Simulation summary

Compound & System & Functional & Remark & Quadrupole coupling C_Q of ¹⁷O [MHz] \\
\hline
non-crystalline InGaZnO4 & O atom (bonded to 2 In and 1 Ga; to 3 In and 1 Ga without the defect; 3.10 Å from the defect) at an O vacancy holding one H (charge -1; as H on metal; the missing O was bonded to 3 In and 1 Zn; nearest metals In at 2.1 Å, Zn at 2.3 Å, In at 2.5 Å, In at 2.8 Å and Ga at 3.0 Å) & HSE06 on r²SCAN geometries & such values missed their lab check; a learned potential made the glass; it may ionize in a larger cell; metals trap two of the electrons, and in HSE06 such forms are almost never as stable as charge +1; includes a lasting rearrangement of the glass & 4.02 \\